First-principles data

a dangling bond of O3≡Si• type near the Si(110)/SiO2 interface (4.3 Å into the amorphous SiO2 from interface 2, total charge 0, reaction: Si-H + HCl → Si-Cl + H2) was studied in HSE06 hybrid DFT (remark: one path at one site in one model; not checked against measurements), where its energy of the activated complex (ref. charge-neutral passivated site alone and free HCl) equals 2.32 eV, its product-state energy referenced to the isolated neutral passivated defect and gaseous HCl equals -0.24 eV and its reaction energy at infinite separation of reactants and products equals -0.40 eV.